- MoF6 on the clean TiN(111) surface, Ti-terminated, coverage 1.08 per nm², reacted: split into MoF2 (on Ti) and 4 × F (on Ti), 4 Mo-F bonds opened: r2SCAN+rVV10 (remark: this method missed its lab check; the slab's magnetism is unchecked; the slab's magnetism is probably much exaggerated; other products may be lower) reactive adsorption energy from the gas (negative if exothermic) -12.02 eV
- AlRh (Pm-3m, no. 221), dissolved Ca, rich limits from the elemental reference phases or the onset of spontaneous vacancy formation, neglecting secondary compound phases: optB86b-vdW on r2SCAN geometries (remark: the same calculation in r2SCAN missed its lab check; this route is in doubt) equilibrium activation energy of diffusion by Al vacancies, from its most stable site (Rh-rich) 1.89 eV, equilibrium activation energy of diffusion by Al vacancies, from its most stable site (Al-rich) 3.62 eV
- TiSi (Pnma, no. 62), dissolved Mg, rich limits from the elemental reference phases or the onset of spontaneous vacancy formation, neglecting secondary compound phases: RPBE on r2SCAN geometries (remark: the same calculation in r2SCAN missed its lab check; this route is in doubt) equilibrium activation energy of diffusion by Si vacancies, from its most stable site (Ti-rich) 3.77 eV, equilibrium activation energy of diffusion by Si vacancies, from its most stable site (Si-rich) 7.01 eV
- amorphous indium gallium oxide with an atomic In:Ga ratio of 3:1, O atom (bonded to 3 In and 1 Ga; 3.77 Å from the defect) at interstitial H (charge -1; as H on metal; nearest metals In at 1.8 Å, In at 1.9 Å, In at 2.9 Å, In at 3.2 Å and In at 3.3 Å): HSE06 on r2SCAN geometries (remark: such values missed their lab check; a learned potential made the glass; usually not the lowest form at this charge; the sign means little, as η is near 1) quadrupole coupling C_Q of ¹⁷O -1.66 MHz
- CdI2-type HfS2, Bi-for-Hf substitution: DD-RSH-CAM (remark: a further charge may be stable; this method missed its lab check) highest stable charge 0.00 e, lowest stable charge -1 e
- clean Nb(110), ordered monolayer of the carboxylic acid C7H6O2 (R-COOH → RCOO* + ½ H2, R = phenyl), 3.72 molecules/nm², 2 per cell: BEEF-vdW on rev-vdW-DF2 geometries (remark: this kind of calculation missed its lab check; such changes were mostly too negative; a carboxylate has bent over, and binds through its carbon too) change in work function on coating -0.99 eV
- ZrSiO4 (I41/amd), interstitial Mo, in the lowest form on its migration path: PBEsol (remark: not checked against measurements) relaxation volume (charge +2, Fermi level at the valence band top) 11.9 Å³, relaxation volume (charge +2, Fermi level at the conduction band bottom) 20.2 Å³
- amorphous indium gallium oxide with an atomic In:Ga ratio of 2:1, O atom (bonded to 3 In and 1 Ga; 3.22 Å from the defect) at an O vacancy (charge 0; the missing O was bonded to 2 In and 2 Ga; nearest metals In at 1.8 Å, Ga at 1.8 Å, In at 2.1 Å, Ga at 2.3 Å and Ga at 3.7 Å): r²SCAN (remark: not checked against measurements; a learned potential made the glass; with the core hole its sign may differ) initial-state O 1s binding-energy shift (relative to its element's mean in the defect-free film) 0.39 eV, initial-state O 1s binding-energy shift (relative to the same atom without the defect) 0.27 eV
- bare W(110), surface W atom (bonded to H and 10 W, and to C and Mo of the adsorbate; 0.1 Å above the adsorbate-free surface's top heavy atom) beside intact adsorbed Mo(C6H6)2, coverage 0.88 per nm²: r2SCAN on r2SCAN+rVV10 geometries (remark: partly dissociated, with a bond stretched by over 18%) Bader charge of W (ground state) 0.16 e, Bader charge of W (with the core hole, counting its charge) -0.43 e
- partially F-terminated AlN(0001) (three F to every four top Al atoms), Hf atom (bonded to 4 N, and to 2 F of the surface) of intact adsorbed Hf(NMe2)4, surface concentration Γ = 1.00 nm⁻²: PBEsol ΔSCF on r2SCAN+rVV10 geometries (remark: its lab check passed, but had no case like this; the slab has an unscreened polarization field; partly dissociated, with a bond stretched by over 18%; the slab's own field lowers the top's lines by roughly 0.55 eV against the substrate's; its calibration, in a metal, may not carry over; a bond of the surface opens; less sure for a transition metal in a compound) core-level Hf 4f7/2 binding energy (from the vacuum level of the adsorbate-free surface, calibrated to one measured line) 21.91 eV
- amorphous phase of In-Ga-Zn-O with 1:1:4 cation stoichiometry, O atom (bonded to 1 In, 1 Ga and 1 Zn; 2.92 Å from the defect) at an O vacancy holding two H (charge 0; as two H on metals; the missing O was bonded to 1 In, 1 Ga and 2 Zn; nearest metals Ga at 1.8 Å, Zn at 2.1 Å, In at 2.4 Å, Zn at 2.6 Å and Ga at 3.3 Å): r²SCAN (remark: not checked against measurements; a learned potential made the glass; with the core hole its sign may differ) initial-state O 1s binding-energy shift (relative to its element's mean in the defect-free film) -0.26 eV, initial-state O 1s binding-energy shift (relative to the same atom without the defect) -0.01 eV
- ZnO, C interstitial, q = +1, 1 unpaired spin: PBEsol (remark: from a small supercell, whose images affect the defect strongly; rough, as an atom is too loosely held to be harmonic) stretching force constant between C and O (the nearest O) 66.6 eV/Å², stretching force constant between C and Zn (the 2 nearest Zn) 5.0 eV/Å²